* CN6O [Pnma], +0.75% biaxial strain in the (001) plane: r2SCAN+D3(BJ) (remark: doubtful: the pseudopotential, basis or grid may have caused an error) strain energy E_s -0.267 meV per atom, mean biaxial stress (tension positive) 0.217 GPa